tetragonal intermetallic NbV2Co9 (space group P4/mmm)
functional: r2SCAN meta-GGA
unscreened free-electron (Drude) plasma energy: 3.68 eV
smallest principal value of unscreened ħω_p: 2.78 eV
energy of the lowest plasmon mode: 11.68 eV
solar absorptance of an opaque sample: 35 %
VLT (10 nm film): 9 %
hyperbolic bandwidth: 0.00 eV

tetragonal intermetallic YSc2Ag (space group P4mm)
functional: r2SCAN meta-GGA
unscreened free-electron (Drude) plasma energy: 3.06 eV
smallest principal value of unscreened ħω_p: 1.96 eV
energy of the lowest plasmon mode: 11.90 eV
plasmonic quality factor −ε1/ε2 at 633 nm: 0.24
solar absorptance of an opaque sample: 45 %
VLT (10 nm film): 35 %